- orthorhombic lanthanum lutetium iridium telluride La2Lu4IrTe2 (Amm2): HSE06 (remark: doubtful: the cell and its end members may not have kept one structure) mixing energy relative to La6IrTe2 and Lu6IrTe2 in the P-62m structure 108.5 meV/atom